DFT results

| Crystal | Symmetry | System | Theory | Result |
|---|---|---|---|---|
| ordered HfSnTe₀.₅S₁.₅Se₂ | - | two-dimensional (2D) nanosheet, biaxial in-plane strain ε = +1% | PBE | electron affinity 5.7 eV |
| GeSc$_{2}$Te$_{4}$ | Cccm, orthorhombic | - | PET-OMAD-S (machine-learned potential) | shear modulus (Hill average) 29.00 GPa; Young's modulus (Hill average) 72.33 GPa; highest zone-centre vibration of the computed cell 240.7 cm⁻¹; energy relative to the I-4m2 order 14.42 meV/atom |
| Al$_{2}$C$_{4}$Hf$_{3}$Nb$_{3}$ | P$\bar{3}$m1, trigonal | - | PET-MAD-S 1.6 (machine-learned potential) | volume 14 Å³ per atom |
| Cu2ZnSnS4 | I-42m | -0.8% uniaxial strain along [001] | LDA | energy relative to the unstrained cell 0.214 meV/atom; uniaxial stress, positive in tension -0.455 GPa |